Computed values

| crystal | space group | system | theory | longest N–neighbour distance in the first coordination sphere [Å] | volume change [%] |
|---|---|---|---|---|---|
| CaSrN4 | C2 | under 4 GPa pressure | r2SCAN | 1.234 | -4.872 |